r2SCAN meta-GGA gives SrMn4O8 (C2/m, No. 12) (remark: without scattering by spins) a κ_L along a at room temperature (BTE, r2SCAN) of 8.29 W/m·K, a κ_lat,b (300 K, BTE, r2SCAN) of 15.10 W/m·K, a lattice thermal conductivity κ_L in the c direction at room temperature from the phonon BTE with the r2SCAN functional of 6.08 W/m·K, a Tr(κ_L)/3 of the isotopically pure material at room temperature (BTE, r2SCAN functional) of 9.44 W/m·K and a highest principal lattice thermal conductivity (LTC) at room temperature from an r2SCAN phonon BTE calculation of 15.10 W/m·K.
r2SCAN meta-GGA gives DyZnAsO (P4/nmm, No. 129) a κ_L along a at room temperature (BTE, r2SCAN) of 7.31 W/m·K, a κ_lat,b (300 K, BTE, r2SCAN) of 7.31 W/m·K, a lattice thermal conductivity κ_L in the c direction at room temperature from the phonon BTE with the r2SCAN functional of 2.69 W/m·K, a mean free path above which phonons carry half of the heat at room temperature (Boltzmann transport, r²SCAN) of 17.7 nm, a Tr(κ_L)/3 of the isotopically pure material at room temperature (BTE, r2SCAN functional) of 5.81 W/m·K and a four-phonon (4ph) share of scattering among the phonons responsible for heat transport at room temperature from the Peierls–Boltzmann equation in r2SCAN of 8.0 %.
r2SCAN meta-GGA predicts that Cu2ZnSiTeS3 (Cm, No. 8) has a κ_L along a at room temperature (BTE, r2SCAN) of 6.54 W/m·K, a κ_lat,b (300 K, BTE, r2SCAN) of 5.10 W/m·K, a lattice thermal conductivity κ_L in the c direction at room temperature from the phonon BTE with the r2SCAN functional of 5.87 W/m·K, a mean free path above which phonons carry half of the heat at room temperature (Boltzmann transport, r²SCAN) of 138.2 nm, a Tr(κ_L)/3 of the isotopically pure material at room temperature (BTE, r2SCAN functional) of 5.77 W/m·K and a four-phonon (4ph) share of scattering among the phonons responsible for heat transport at room temperature from the Peierls–Boltzmann equation in r2SCAN of 12.2 %.
r²SCAN+rVV10 gives PbIn2S4 (Pnma, No. 62) a κ_L along a at room temperature (BTE, r2SCAN) of 0.62 W/m·K, a κ_lat,b (300 K, BTE, r2SCAN) of 1.04 W/m·K, a lattice thermal conductivity κ_L in the c direction at room temperature from the phonon BTE with the r2SCAN functional of 0.60 W/m·K, a mean free path above which phonons carry half of the heat at room temperature (Boltzmann transport, r²SCAN) of 3.0 nm, a Tr(κ_L)/3 of the isotopically pure material at room temperature (BTE, r2SCAN functional) of 0.76 W/m·K and a four-phonon (4ph) share of scattering among the phonons responsible for heat transport at room temperature from the Peierls–Boltzmann equation in r2SCAN of 19.4 %.
r²SCAN+rVV10 gives Cu2In2Te3S (C2, No. 5) a κ_L along a at room temperature (BTE, r2SCAN) of 5.81 W/m·K, a κ_lat,b (300 K, BTE, r2SCAN) of 5.40 W/m·K, a lattice thermal conductivity κ_L in the c direction at room temperature from the phonon BTE with the r2SCAN functional of 5.65 W/m·K, a mean free path above which phonons carry half of the heat at room temperature (Boltzmann transport, r²SCAN) of 121.5 nm, a Tr(κ_L)/3 of the isotopically pure material at room temperature (BTE, r2SCAN functional) of 5.67 W/m·K and a Γ_4ph/Γ_total of heat-carrying phonons (r2SCAN+vdW, 300 K) of 15.5 %.
r2SCAN meta-GGA gives wurtzite MgTe (P63mc) a κ_L along a at room temperature (BTE, r2SCAN) of 15.12 W/m·K, a κ_lat,b (300 K, BTE, r2SCAN) of 15.12 W/m·K, a lattice thermal conductivity κ_L in the c direction at room temperature from the phonon BTE with the r2SCAN functional of 18.44 W/m·K, a mean free path above which phonons carry half of the heat at room temperature (Boltzmann transport, r²SCAN) of 113.9 nm, a Tr(κ_L)/3 of the isotopically pure material at room temperature (BTE, r2SCAN functional) of 17.11 W/m·K and a 4ph share of heat-carrying phonon scattering at room temperature in r2SCAN of 20.8 %.
r2SCAN meta-GGA predicts that La6WO12 (R-3, No. 148) has a κ_L along a at room temperature (BTE, r2SCAN) of 3.36 W/m·K, a κ_lat,b (300 K, BTE, r2SCAN) of 3.36 W/m·K, a lattice thermal conductivity κ_L in the c direction at room temperature from the phonon BTE with the r2SCAN functional of 4.44 W/m·K, a mean free path above which phonons carry half of the heat at room temperature (Boltzmann transport, r²SCAN) of 33.8 nm, a Tr(κ_L)/3 of the isotopically pure material at room temperature (BTE, r2SCAN functional) of 3.72 W/m·K and a four-phonon (4ph) share of scattering among the phonons responsible for heat transport at room temperature from the Peierls–Boltzmann equation in r2SCAN of 6.1 %.
r2SCAN meta-GGA predicts that SrMg2N2 (P-3m1, No. 164) has a κ_L along a at room temperature (BTE, r2SCAN) of 12.08 W/m·K, a κ_lat,b (300 K, BTE, r2SCAN) of 12.08 W/m·K, a lattice thermal conductivity κ_L in the c direction at room temperature from the phonon BTE with the r2SCAN functional of 7.98 W/m·K, a mean free path above which phonons carry half of the heat at room temperature (Boltzmann transport, r²SCAN) of 46.1 nm, a Tr(κ_L)/3 of the isotopically pure material at room temperature (BTE, r2SCAN functional) of 10.89 W/m·K and a four-phonon (4ph) share of scattering among the phonons responsible for heat transport at room temperature from the Peierls–Boltzmann equation in r2SCAN of 6.4 %.